Calculated properties

NbWMoSi₆ (Fmm2, No. 42) by r2SCAN -> volume per atom 13.8 Å³/atom